Simulation summary

Within LAK on r²SCAN geometries, an O atom (bonded to 3 In at 2.08 to 2.38 Å) in amorphous In2O3 (a-In2O3) (pristine structure from quench run 4) (remark: such values missed their lab check; a learned potential made the glass) is found to have a C_Q (e²qQ/h) of ¹⁷O of 3.70 MHz.
Within r²SCAN on r²SCAN+rVV10 geometries, an S atom (in C2H5S; bonded to C, and to 3 Co of the surface) of the adsorbed product of the step EtSH → SEt* + H* (EtSH dissociates at a bond to H) on pristine Co(0001) (areal coverage of 1.19 per square nanometer) (remark: the product may have lower forms) is found to have an initial-state Bader charge of S (no core hole) of -0.48 e, a net Bader charge of the core-ionized sulfur atom, core-hole charge included of -0.41 e and a ΔN_Bader of the adsorbate (core-hole state minus ground state, overestimates charge transfer) of 0.79.
A Ga atom (bonded to 4 O; 3.65 Å from the defect) at an O vacancy holding one H (charge -1; as H on metal; the missing O was bonded to 1 In and 2 Ga; nearest metals Ga at 1.6 Å, In at 2.1 Å, Ga at 2.5 Å, Zn at 3.4 Å and In at 3.5 Å) in amorphous InGaZnO4 with a low mass density of 5.53 g cm⁻³ was studied in LAK on r²SCAN geometries (remark: such values missed their lab check; a learned potential made the glass; metals trap two of the electrons, and in HSE06 such forms are almost never as stable as charge +1; includes a lasting rearrangement of the glass), where its quadrupole interaction constant C_Q of the ⁷¹Ga nucleus equals 18.2 MHz.
Within rev-vdW-DF2, an adlayer of atomic Si on Si/Ti-terminated C54-TiSi2(131) (axes a < b < c) (1.11 nm² surface supercell) is found to have a work function Φ at 17.2 nm⁻² of 4.57 eV and a mean Bader partial charge summed over each adsorbate, at 17.2 adsorbates per square nanometer of -0.09 e.
Within DFT-HSE06, a Hf atom (bonded to 7 O at 1.93 to 2.63 Å and 1 H at 1.96 Å; bonded to the added H; 1.3 Å into the monoclinic HfO2 from the interface) at interstitial H (charge -1; 1.2 Å into the monoclinic HfO2 from the interface) in a stack of m-HfO2(001) on a-SiO2 (remark: one small model of the interface) is found to have a q_IAO(Hf) in the ground state of 1.46 e.
Within r²SCAN ΔSCF on r²SCAN+rVV10 geometries, a Hf atom (in Cl3H2HfO3Si; bonded to 3 O, and to 2 O of the surface) of the adsorbed product of the step Hf-O-H* + SiCl4 → Hf-O-SiCl3* + HCl (earlier: HfCl4 binds at O-H and loses Cl as HCl, then H2O replaces the grafted group's Cl with OH, releasing HCl (three times)) on α-cristobalite SiO2 (101) with silanol number αOH = 4.9 nm⁻² (single silanols) (areal coverage of 0.61 per square nanometer) (remark: its lab check passed, but had no case like this; its calibration, in a metal, may not carry over; the product may have lower forms; less sure for a transition metal in a compound) is found to have an EB(Hf 4f7/2) (adsorbate-free surface E_vac = 0, calibrated to one experimental line) of 22.99 eV.
Within r²SCAN+rVV10//rev-vdW-DF2, the reaction CHC* → C2* + H* on Ru(0001) precovered with 7.9 CO per nm² (1.02 nm² cell) (remark: not checked against measurements) is found to have an energy of reaction with all species adsorbed separately of 0.69 eV.
Within rev-vdW-DF2, Ge_S in a puckered GeS single layer without substrate is found to have a charge state with the lowest formation energy at midgap EF of 0.00 e.
Within transition-state theory with Eckart tunneling on PW6B95-D3(BJ)//ωB97X-D3(BJ), the gas-phase reaction MoOCl4 + HOSiH2OSiH2OH → MoO(OSiH2OSiH2OH)Cl3 + HCl (second reactant: a molecular model of a pair of neighbouring silanols; surface modeled: silica) (remark: not checked against measurements; a proton relay through the neighboring OH wasn't searched, and can be far lower) is found to have a log₁₀ of the second-order rate constant (cm³ molecule⁻¹ s⁻¹) in the infinite-pressure limit at 100 °C of -16.6, a log₁₀ of the second-order rate constant (cm³ molecule⁻¹ s⁻¹) in the infinite-pressure limit at 200 °C of -16.5, a log₁₀ of the second-order rate constant (cm³ molecule⁻¹ s⁻¹) in the infinite-pressure limit at 300 °C of -16.4 and a log₁₀ of the second-order rate constant (cm³ molecule⁻¹ s⁻¹) in the infinite-pressure limit at 400 °C of -16.3.
MoO2Br* → MoOBr* + O* on Mo(111) was studied in harmonic transition-state theory on optB88-vdW//rev-vdW-DF2 (remark: the same calculation in rev-vdW-DF2 missed its lab check on barriers), where its log10(k1/s⁻¹), forward step, T = 200 °C equals 4.2, its log10(k1/s⁻¹), forward step, T = 300 °C equals 5.7, its log10(k1/s⁻¹), forward step, T = 400 °C equals 6.8 and its base-10 logarithm of the per-site reverse rate constant in s⁻¹ at 300 °C and unit coverages equals 8.4.
Interstitial H diffusion in cubic titanium carbide TiC in Fm-3m was studied in DFT-r2SCAN (remark: not checked against measurements), where its 3D migration energy barrier Em without zero-point correction equals 0.59 eV and its Em (3D diffusion, with ZPE) equals 0.38 eV.
Within ωB97M-V/SMD//B3LYP-D4 with no outer waters, ligand substitution in water ([VOF(OH)(H2O)3]⁺ + HF ⇄ [VOF2(H2O)3]⁺ + H2O) (remark: not checked against measurements, and ωB97M-V/SMD's mean absolute error on binding constants is 8.1 log units) is found to have a log K at 25 °C of 0.9 and a standard Gibbs free energy change for the reaction at 25 °C of -5.4 kJ mol⁻¹.
Within r²SCAN+rVV10, ZrO2 (polar orthorhombic Pca2₁) doped with Ba on 3.12% of the cation sublattice and charge-balanced by vacancies on 1.56% of O sites (biaxially strained (+1%) (001) film, single Zr31BaO63 SQS, coherent polarization reversal through the tetragonal structure) (remark: not checked against measurements; the tetragonal structure is no minimum here, so the path may pass by others) is found to have an energy barrier for polarization reversal of 46.9 meV per formula unit, a ΔE between final and initial polarization states, E_final − E_initial, with dopants kept on their original sites of 41.7 meV per formula unit and a Ps along c (ΔP/2) of 43.0 μC cm⁻².
HfO2 (polar orthorhombic Pca2₁) doped with Mg on 3.12% of the cation sublattice and charge-balanced by vacancies on 1.56% of O sites ((111) film, +3% biaxial strain, Hf31MgO63 SQS cell, single domain, axis 1 = long axis, axis 3 ∥ P (fluorite reference)) was studied in DFT (LDA) (remark: not checked against measurements), where its second-order elastic constant C11 equals 285 GPa, its second-order elastic constant C22 equals 383 GPa, its second-order elastic constant C33 equals 388 GPa, its second-order elastic constant C23 equals 118 GPa, its second-order elastic constant C13 equals 81 GPa and its second-order elastic constant C12 equals 106 GPa.
An Al-on-C substitution (Al_C) in 4H-SiC (most favourable atomic arrangement for each defect charge) was studied in DFT-HSE06 (remark: the same atoms are lower as another defect; the spin is unsure; not checked against measurements), where its defect relaxation volume in charge state +1 at EF = E_VBM equals 16.7 Å3, its relaxation volume ΔV_rel of the +1 charge state, Fermi energy at the conduction band edge equals 17.1 Å3, its biaxial strain coefficient of the formation energy ((001) plane, tensile strain positive) in charge state +1, Fermi energy at the valence-band maximum equals -369 meV/% and its strain derivative of the defect formation energy under uniaxial tension along [100], charge state +1, Fermi level at the VBM equals -146 meV/%.
anatase TiO2 co-doped with 1 La on Ti and 1 F on O sites per 16 formula units (cell relaxed to zero stress, most favorable configuration found, in space group Pm) was studied in DFT-PBEsol (remark: not checked against measurements), where its lowest Γ-point optical phonon frequency (48-atom cell, no LO-TO splitting) equals 53 cm⁻¹ and its highest zone-centre optical phonon frequency in the 48-atom cell without LO-TO splitting equals 889 cm⁻¹.
F_O in amorphous In-Ga-Zn-O (In:Ga:Zn = 1:2:1) (at an O site with original Ga–O bond lengths of 1.88, 1.93 and 1.98 Å, EF at the CBM, referenced to ½F2 and ½O2) was studied in HISS (remark: a learned potential made the glass; not checked against measurements; one site in one model; includes a lasting rearrangement of the glass), where its E_f (q = -1) equals 1.14 eV.
Within rev-vdW-DF2, isolated phosphorus adatom on an unsupported 2H-MoTe2 monolayer (remark: such values missed their lab check) is found to have a (2+/+) defect level above the top of the valence band of -0.35 eV, a (2+/+) defect level below the bottom of the conduction band of 1.46 eV, a (+2/+1) charge transition level relative to the vacuum level of -5.43 eV, a (+/0) defect level above the top of the valence band of -0.03 eV, a (+/0) defect level below the bottom of the conduction band of 1.14 eV and a (+1/0) charge transition level relative to the vacuum level of -5.11 eV.
Within B2GP-PLYP-D3(BJ)//ωB97X-D3(BJ), the gas-phase dissociative electron attachment e⁻ + Mn(MeCp)(CO)2 → Mn(CO)2 + MeCp⁻ (remark: not checked against measurements; a ground state's spin is unsure; spin-contaminated) is found to have a thermodynamic energy threshold E_thr at 0 K of 2.15 eV.
the Ir(111)/Pca2_1-Hf0.5Zr0.5O2(111)/Ir(111) junction in short circuit (8-cation-plane slab with ordered cations, fcc Ir epitaxially strained to the slab, atomically abrupt contacts, no domain walls, zero of polarization at cubic fluorite) was studied in LDA on r²SCAN+rVV10 geometries (remark: not checked against measurements), where its out-of-plane electric field E_film (negative if opposed to the polarization P) equals 0.6 MV/cm.
A Cr-on-Ga substitution (Cr_Ga) in gallium nitride GaN (charge 0, spin 3/2, about C1 symmetry, nucleus: Cr with 4 N at 1.95 to 1.99 Å, part of the defect and with the most spin) was studied in DFT-HSE06 (remark: transition-metal guests' couplings missed their lab check; the orbital term is left out, and may be large), where its ⁵³Cr principal hyperfine coupling constant (smallest in magnitude) equals 13.4 MHz, its intermediate-magnitude principal value of the ⁵³Cr hyperfine tensor equals 19.8 MHz, its strongest principal component of the chromium-53 hyperfine interaction equals 31.3 MHz and its core-polarisation term in a_iso(⁵³Cr) equals 51.6 MHz.
the reaction Cu(cyclo[CCH2CH2CHCHCH2CH2CH])(hfac)* → Cu(hfac)* + cyclo[CCH2CH2CHCHCH2CH2CH]* on Al-terminated θ-CuAl2(001) (hfac: hexafluoroacetylacetonate) was studied in harmonic transition-state theory on rev-vdW-DF2 (remark: this method missed its lab check on barriers; the surface itself rearranges; the saddle has no imaginary mode on a rigid slab), where its log10(k1/s⁻¹), forward step, T = 200 °C equals 1.5, its log10(k1/s⁻¹), forward step, T = 300 °C equals 3.4 and its log10(k1/s⁻¹), forward step, T = 400 °C equals 4.8.
Sc(CH3NC(CH3)NCH2)(Me-amd)2 adsorbed on Sc/Si-terminated ScSi(010) (axes c < a < b) (Me-amd: N,N'-dimethylacetamidinate) was studied in r²SCAN+rVV10//rev-vdW-DF2 (remark: the same calculation in rev-vdW-DF2 missed its lab check; the program warned about an electronic state), where its formation energy w.r.t. Sc(s) + CH4(g) + NH3(g) + H2(g) equals 7.78 eV.
Within DFT-r2SCAN, interstitial C at the coincidence interface of Pnma NiSi(010) with Ta-terminated WC-type TaN(0001) (one solute atom per 1.42 nm², matched at 5:19 surface cells, rotated by 7.4°, TaN strained by 3.5% and -3%) (remark: not checked against measurements; an idealized interface, with no sites tried inside the TaN) is found to have a segregation energy of the most favorable segregation site, with respect to an interstitial site in bulk NiSi (negative for binding) of -2.39 eV.